Q: What does DD-r²SCANH give for C4H6N4O3S2 [P-1] (at 6 GPa)?
A: The computed E_g^dir is 5.460 eV.

Task: estimate the optB88-vdW result for silver monohydride (AgH) [P63mc, hexagonal].
Answer: lowest zone-center optical phonon frequency (negative if imaginary) 53.12 1/cm

Q: What does DFT-PBEsol give for D03 Cu3Al (-1.5% (110) biaxial strain)?
A: The computed band gap is 0.0 eV.

Q: What does v2-sregTM give for UCuP2 [I4/mmm, tetragonal]?
A: The near-Fermi-level density of states (DOS, window half-width ≈ 0.2 eV) is 0.855 states/eV per atom, the degree of spin polarisation around E_F is 64.03 % and the largest atomic spin magnetic moment is 1.813 Bohr magnetons.